Simulation summary

GaO6RhZn3 (R3m, #160), electron transport; HSE06 + spin-orbit coupling; maximum power factor divided by relaxation time at 300 K: 2.4 ×10¹⁰ W/(m K² s); maximum power factor divided by relaxation time at 600 K: 6.3 ×10¹⁰ W/(m K² s); maximum power factor divided by relaxation time at 900 K: 10 ×10¹⁰ W/(m K² s)